Simulation summary

Sc3W8N16(0001) surface (R-3m)
functional: DFT (r2SCAN)
work function φ: 7.21 eV

NaLi5Mo2Te3Se4 (P312)
functional: r2SCAN+rVV10
G: 13 GPa
Young's modulus E: 34 GPa

Pt14PTe13(0001) surface (R3)
functional: the study of adsorption in HSE06 (starting from r2SCAN's structures)
hydrogen adsorption energy calculated with the HSE06 hybrid functional: -0.38 eV
CO adsorption energy (HSE06): -0.07 eV
HSE06 adsorption energy difference E_ads(H) − E_ads(CO): -0.31 eV

ScO (scandium monoxide) (Fm-3m)
functional: DFT (r2SCAN)
calculated electronic band gap: 0.00 eV

Hf5PbSnB8 (P-6m2)
functional: DFT (r2SCAN)
cell volume per atom: 12.8 A^3/atom

Mn3Fe9Si4(001) surface (Amm2)
functional: DFT (r2SCAN)
surface energy γ: 1.97 J/m²

TaMnIr2 (P4/mmm)
functional: DFT (r2SCAN)
calculated electronic band gap: 0.00 eV

Cs2Cd3S4 (Ibam)
functional: DFT (r2SCAN)
calculated E_g (direct): 2.31 eV